Simulation summary

Pt4PdNi5 in P4/mmm
functional: PET-OMat-S (machine-learned potential)
VRH shear modulus G: 81.24 GPa
E_VRH: 215.2 GPa
stiffness matrix element C11: 330.7 GPa
stiffness matrix element C12: 133.8 GPa
stiffness matrix element C13: 167.5 GPa
stiffness matrix element C33: 246.5 GPa